4H-silicon carbide (P6₃mc, hexagonal), +2.4% [11̄00]/[0001] shear strain / rMGGAC (remark: doubtful) / electron effective mass 0.35 m₀; vs observed: unstrained SiC (4H, P63mc): electron mass 0.4 m_e (per valley with 3 valleys, used for Richardson constant on (0001))
C₇H₈O₂Te (P1̄, triclinic), at 2 gigapascals / rVV10 / electron effective mass 1.71 m₀
C₁₈H₁₂P₄ (P1̄, triclinic), at 2 gigapascals / HLE17 / electron effective mass 0.85 m₀
AsS (C2/c), at 3 GPa / rev-vdW-DF2 (remark: doubtful) / electron effective mass 0.48 m₀
Pb₂AlTaO₆ (R3̄, rhombohedral) / rev-vdW-DF2 / electron effective mass 0.93 m₀
Cd₄MgHgBe₂Te₈ (Imm2, orthorhombic) / PBEsol / electron effective mass 0.09 m₀
C26H10F2N4S2 (P-1), at 1 GPa / HLE17 (remark: doubtful) / electron effective mass 1.54 m₀
Cs₂PbZn₂S₄ (C2/m, monoclinic), biaxially strained by -0.8% in the (001) plane / PBEsol / electron effective mass 0.46 m₀
CdB₂O₄ (cadmium metaborate) (I4/m, tetragonal) / GLLB-SC / electron effective mass 0.65 m₀
chalcopyrite silver gallium sulfide, biaxially strained by -0.8% in the (110) plane / PBEsol / electron effective mass 0.14 m₀
Zn₇STe₆ (I4̄m2, tetragonal) / PBEsol / electron effective mass 0.09 m₀
In4AlP2As3 (R3m) / SCAN / electron effective mass 0.04 m₀
K2NiF4-type calcium orthogermanate (I4/mmm, tetragonal), biaxially strained by -0.75% in the (001) plane / TASK / electron effective mass 0.49 m₀
La₂ScAlO₆ (P6̄m2, hexagonal) / r2SCAN / electron effective mass 0.59 m₀
BeCd₂Se₂Te (P3m1, trigonal), at the lattice parameters of BeZn₂Se₂Te / LDA / electron effective mass 0.12 m₀
CdAlSbSe (R3m, rhombohedral) / r2SCAN / electron effective mass 0.12 m₀
AuTaCl6 (R-3) / PBEsol / electron effective mass 0.89 m₀
CTe₂ (carbon ditelluride) (P4₂/mnm, tetragonal) / LDA (remark: doubtful) / electron effective mass 0.75 m₀
Sn₂PtS₆ (C2/m, monoclinic) / rev-vdW-DF2 / electron effective mass 0.44 m₀
BaMgBiF (P4/nmm, tetragonal) / PBEsol / electron effective mass 0.33 m₀
ordered AlP₀.₇₅Sb₀.₂₅ (P4̄m2, tetragonal) / PBEsol / electron effective mass 0.29 m₀
BeS (beryllium sulfide) (P3̄m1, trigonal) / r2SCAN+D3(BJ) / electron effective mass 0.51 m₀
In₃GaAl₃P₇ (R3m, rhombohedral), biaxially strained by +2% in the (0001) plane / SCAN / electron effective mass 0.16 m₀
KZn₂F₅ (Immm, orthorhombic) / PBEsol / electron effective mass 0.46 m₀
MgGeS3 (C2/c) / TASK / electron effective mass 0.73 m₀
ScKSnS₄ (Imma, orthorhombic) / HISS / electron effective mass 0.32 m₀
RuFeP₄ (P2/m, monoclinic) / PBEsol (remark: doubtful: the gap is so narrow that the bands may be inverted) / electron effective mass 1.19 m₀
PbBiAsO₅ (P1̄, triclinic) / AM05 / electron effective mass 0.63 m₀
YTaN2O (P4mm) / HSE06 / electron effective mass 0.29 m₀
fcc argon (Fm3̄m, cubic), at 1.5 gigapascals / LDA / electron effective mass 0.46 m₀; vs observed: Ar (solid, Fm-3m) at ambient pressure: electron mass 0.45 m_e (from Wannier series of CH3I impurity, impurity exciton spectra)
CdMnS₂ (Cm, monoclinic), biaxially strained by +1% in the (100) plane / LDA / electron effective mass 1.26 m₀
BaSrCa₂As₂O (I4mm, tetragonal) / AK13 / electron effective mass 0.38 m₀